DFT results

crystal & space group & method & result \\
\hline
Bi2WO6 & Aea2 & r2SCAN+U & magnetic moment per atom 0.00 μB/atom \\
CaMg2FeH8 & P-3m1 & r2SCAN & ρ_calc 2.42 g/cm^3; signed distance to the hull of all other phases (positive above) 6 meV per atom; energy of cohesion 2.82 eV per atom \\
huntite-type YGa3(BO3)4 & - & HSE06 & calculated minimum vertical gap between the valence and conduction bands 7.02 eV; ρ_calc 4.62 g/cm^3; signed distance to the hull of all other phases (positive above) 4 meV per atom \\
Hf2SnO6 & Pbcn & r2SCANh & ΔH_f -3.15 eV per atom \\
Cs3SeI & Pnma & r2SCAN+rVV10 & ρ_calc 3.61 g/cm^3; signed distance to the hull of all other phases (positive above) 102 meV per atom; energy of cohesion 2.71 eV per atom \\
Ba5Sr & P63/mmc & r2SCAN & ρ_calc 3.31 g/cm^3; energy of cohesion 1.96 eV per atom \\
Ba2Zn4BiAs3 & P21/m & HSE06 & calculated minimum vertical gap between the valence and conduction bands 0.30 eV \\
LuAuSn & P63mc & r2SCAN & ΔH_f -0.83 eV per atom \\
LaPt2O4 & I41/a & r2SCAN & mean atomic volume 13.2 Å3/atom \\
KAgBr3 & Pnma & r2SCAN & magnetic moment per atom 0.00 μB/atom \\
(ClO2F)2(Cl2)(ClF3)2 & P-1 & r2SCAN & magnetic moment per atom 0.00 μB/atom \\
MoNiAs & Pnma & PBE & shear modulus G 56 GPa; E 154 GPa \\